First-principles data

With PBEsol, we obtain for cubic Ta2MoMn (Fm-3m, No. 225) (remark: without LO-TO splitting) a top optical phonon of 241 cm⁻¹.

Calculations on tetragonal Cu5Zn4In (P4/mmm, No. 123) (uniaxial strain ε = +1.6% along [110]) with LDA yield a density of states within about 0.2 eV of the Fermi level of 0.231 states/eV per atom.

Calculations on orthorhombic SnGe3Pb6 (Imm2, No. 44) with MS0 (remark: doubtful: it includes the strain energy of another functional's geometry) yield an energy of formation of 0.19 eV per atom.

Calculations on monoclinic Pb2SnZnS4 (Pm, No. 6) (pressurized to 8 GPa) with LDA yield a computed band gap of 0.34 eV.

With HSE06, we obtain for orthorhombic GeSiCSn (I212121, No. 24) (uniaxial strain ε = +2% along [010]) a mean electron mass of 0.37 electron masses.

Calculations on CsRbPtCl4Br2 (I-4m2) with LDA (remark: doubtful) yield a hole mass (harmonic mean over directions) of 2.449 m_e.

Calculations on hexagonal TiCrB4 (P6/mmm, No. 191) with HSE06 yield a volume of 7.8 Å³ per atom.

Calculations on monoclinic C12H6N2O2S2 (P21/c, No. 14) (pressurized to 4 GPa) with HSE06+D3(BJ) (remark: doubtful) yield a hole mass (harmonic mean over directions) of 2.371 m_e.